[optB86b-vdW] N2S3O (Cc): net spin moment = 0.00 μB/atom
[r2SCAN+rVV10] MgCu2 (Cmcm): net spin moment = 0.00 μB/atom
[r²SCAN] Ce3Cu4Ge4 (Immm) (remark: the magnetic order is undecided): net spin moment = 0.00 μB/atom
[r²SCAN] Y4Ga4O11 (P1): net spin moment = 0.00 μB/atom
[r²SCAN] MgGeO3 ilmenite: net spin moment = 0.00 μB/atom
[r²SCAN] δ1-LiZnPO4: net spin moment = 0.00 μB/atom
[r²SCAN] Ti3Pb (P6_3/mmc): net spin moment = 0.00 μB/atom
[optB86b-vdW] CaY (R-3m): net spin moment = 0.00 μB/atom
[HSE06] BaCaZr2O6 (I4mm): net spin moment = 0.00 μB/atom
[HSE06] Mg2HgCdS4 (I-42m): net spin moment = 0.00 μB/atom
[r2SCAN+rVV10] SrSeO4 (I4_1/a): net spin moment = 0.00 μB/atom
[r²SCAN] HfSn (P2_13): net spin moment = 0.00 μB/atom
[vdW-DF3-opt2] Sc3Te4 (R3m): net spin moment = 0.00 μB/atom
[r²SCAN] ilmenite AgBiO3: net spin moment = 0.00 μB/atom
[r²SCAN] LiGdO2 (Pnma): net spin moment = 0.00 μB/atom
[r2SCAN+rVV10] kappa-Hf9Mo4B: net spin moment = 0.00 μB/atom